Simulation summary

At the HSE06 level, neutral v<sub>Sn</sub> in monoclinic Ti<sub>5</sub>Sn<sub>2</sub> (#12) (periodic cell with 28 atoms) shows a density of states within about 0.4 eV of the Fermi energy of 0.693 states/eV per atom.
At the rMS-RPBEl level, the (100) surface of Mg4RhCu (I422) (9.5 Å film) shows a calculated E<sub>gap</sub> of 0.00 eV.